When TiZn2 on AlN(000-1) is calculated with DFT (r2SCAN), the interfacial energy σ is 2.02 J m⁻².

We ran DFT (r2SCAN) on a film of crystalline Ni3Nb on a-Al2O3 (remark: a learned potential made the glass) and found that its separated-electrode WF is 4.123 eV and its unrelaxed work of adhesion is 2.772 J m⁻².

When a film of ZrAl3(101) (I4/mmm) on Nb2AlC(0001) (P6_3/mmc) is calculated with r2SCAN+rVV10, the work of separation (WoS) is 3.97 J m⁻², the minimum atom–atom distance between film and substrate is 2.58 angstrom and the contact potential difference is -0.44 eV.

When Nb(100)/monolayer SnS is calculated with r2SCAN+rVV10 with HSE06 band edges (remark: the sheet didn't stay whole; this method failed a lab check: a barrier's change between two contacts, against spectra), the Schottky barrier to the conduction band is 0.952 eV and the Schottky barrier to the valence band is 1.185 eV.

We ran r2SCAN with HSE06 band edges on ScCo on SiGe(110) (remark: this method failed its lab check) and found that its Schottky barrier to the conduction band is 0.38 eV and its Schottky barrier to the valence band is 0.66 eV.

When a film of Ti2AlC(0001) (P6_3/mmc) on SrS2(100) (I4/mcm) is calculated with r2SCAN+rVV10 (remark: this method failed a lab check: work of separation), the work of separation (WoS) is 1.70 J m⁻².

We ran DFT (r2SCAN) on a film of largely disordered MgRu on a-HfO2, interfacial oxygen 7 nm⁻² (remark: a learned potential made the glass; this method failed its lab check) and found that its effective gate work function φm,eff is 3.887 eV.

We ran r2SCAN+rVV10 with HSE06 band edges on R-3m KYS2(10-14) on I-42d MgSiAs2(001) and found that its valence-band edge of the film above that of the substrate is -1.62 eV and its conduction-band edge of the film above that of the substrate is -0.13 eV.